{"formula": "KYP2O6", "sg": "P-31c, no. 163", "xc": "r2SCAN meta-GGA", "calculated band gap [eV]": 5.6}
{"formula": "CsFeCrTe2", "sg": "I-4m2, no. 119", "xc": "r²SCAN+rVV10", "remark": "the magnetic order is undecided", "magnetic moment [μB/atom]": 0.2}
{"formula": "Hg3MoO4", "sg": "C2/m, no. 12", "xc": "r²SCAN+D4", "formation energy [eV/atom]": -1.2}
{"formula": "CsCr2S2", "sg": "I4/mmm, no. 139", "xc": "DFT (PBE)", "formation energy [eV/atom]": -0.7}